Computed values

crystal, case, theory, remark, result
6-atom In nucleus on an Ag(111) substrate, lowest-energy 3D or upright configuration, r2SCAN+rVV10, -, shortest In-In distance within the cluster 2.99 Å; shortest distance to a surface Ag atom 2.79 Å; net Bader charge on the cluster 1.03 e; net Hirshfeld spin moment on the cluster 0.0 μB; adhesion energy against the free cluster frozen in this shape (positive if bound) 7.47 eV
a 6-atom In cluster on monolayer 1T-SnS2, lowest heaped or upright form, r2SCAN+rVV10, -, shortest In-In distance within the cluster 3.15 Å; shortest distance to a surface S atom 2.66 Å; net Bader charge on the cluster 3.32 e; net Hirshfeld spin moment on the cluster 0.0 μB; adhesion energy against the free cluster frozen in this shape (positive if bound) 5.95 eV
"In_6 cluster on α-cristobalite SiO₂(101) (2.4 OSiMe3/nm², 2.4 OH/nm²)", lowest-energy 3D or upright configuration, r2SCAN+rVV10, may include a change of the surface itself, shortest In-In distance within the cluster 2.86 Å; shortest distance to a surface H atom 2.73 Å; net Bader charge on the cluster 0.19 e; net Hirshfeld spin moment on the cluster 0.0 μB; adhesion energy against the free cluster frozen in this shape (positive if bound) 0.67 eV